Calculated properties

crystal & space group & case & functional & remark & result \\
\hline
PH4I & P4/nmm, No. 129 & nanosheet, 3 layers & rVV10 & - & cleavage energy E_cl 0.92 J/m2 \\
ScVCr2O6 & R3, No. 146 & - & HSE06 hybrid DFT & - & calculated maximum bandgap in the neighbourhood of the Fermi energy 2.912 eV; calculated E_LUMO − E_HOMO 2.912 eV; maximum local spin moment 2.598 μB \\
LaAg5 & F-43m, No. 216 & neutral interstitial B atom, 24-atom cell & HSE06 hybrid DFT & - & N(E) within ~0.4 eV of E_F 0.400 states/eV per atom \\
SrMg3La2 & P4/mmm, No. 123 & (110) surface plane, 11.3 Å film & v2-sregTM & - & WF 3.06 eV \\
Li3N & P6/mmm & O substituting for N, 1 in 8 & LAK & doubtful & total spin magnetic moment of the cell 0.928 μB \\
SmSeO3Cl & Pnma & (010) surface, 7.1 Å film & r2SCAN meta-GGA & - & maximum local spin moment 4.864 μB \\
Ba2P & Fd-3m, No. 227 & (110) surface plane, 11.6 Å film & DFT (PBEsol) & - & WF 2.23 eV \\
Nb4GaTe6Se2 & Imm2, No. 44 & neutral Nb-on-Te antisite defect (site 2 of 3), 26-atom cell & HLE17 & - & N(E) within ~0.4 eV of E_F 0.511 states/eV per atom \\
Tl3TaS3Se & R3m, No. 160 & - & r2SCAN meta-GGA & - & calculated maximum bandgap in the neighbourhood of the Fermi energy 2.577 eV; calculated E_LUMO − E_HOMO 2.577 eV \\
SrPb2F6 & Immm, No. 71 & (001) surface plane, 12.4 Å film & sX-LDA & - & VBM depth below vacuum 7.42 eV \\
Ni2AuSn2 & P3m1, No. 156 & (11-20) surface plane, 4.3 Å film & DFT (PBEsol) & - & E_surf 1.07 J/m2 \\
MgZnO2 & P-42_1m, No. 113 & neutral Mg-site vacancy (site 2 of 2), 32-atom cell, from the pure elements & DFT (PBEsol) & - & formation energy 8.15 eV \\
Ba4MgCuGe4O14 & P-4 & - & DFT (PBEsol) & - & maximum local spin moment 0.604 μB; energy relative to the composition-weighted average of Ba2CuGe2O7 and Ba2MgGe2O7 in their P-421m forms 1.101 meV atom⁻¹ \\
Hf3ZrC2N2 & C2/m, No. 12 & (010) surface plane, 8.1 Å film & HSE06 hybrid DFT & - & calculated VBM–CBM gap 0.00 eV \\
Ca2IrO4 & Cmmm, No. 65 & neutral O-site vacancy (5-fold site), 28-atom cell, from the pure elements & HSE06 hybrid DFT & doubtful: it includes the strain energy of another functional's geometry & formation energy 4.36 eV \\
Pb4CdS3Se2 & R3m & (11-20) surface, 6.2 Å film & HSE06 hybrid DFT & doubtful: the cell's symmetry or starting geometry may have kept it from a lower structure & VBM depth below vacuum 5.05 eV \\